Computed values

Experiment gives Os (P63/mmc) a C44 of 270 GPa (single crystal), a Poisson's ratio of 0.24 (293 K), a longitudinal speed of sound of 5750 m/s (polycrystal, 293 K), a transverse speed of sound of 3340 m/s (hcp) and a Debye temperature of 500 K (hexagonal). With PET-OMat-S (machine-learned potential), we obtain for Os [P63/mmc, No. 194] a c44 of 233.6 GPa, a VRH Poisson's ratio of 0.241, a speed of sound (longitudinal, polycrystalline) of 5.660 km s⁻¹, an isotropic aggregate V_S of 3.308 km s⁻¹ and a Debye temperature (elastic) of 449.3 K.
Calculations on Sc2O2Se [I4/mmm, No. 139] with DFT (PBE) yield an a of 3.625 Å, a lattice parameter c of 11.39 Å, a ρ of 4.459 g/cm3 and an average nearest-neighbor distance ⟨d_NN⟩ of 2.292 Å.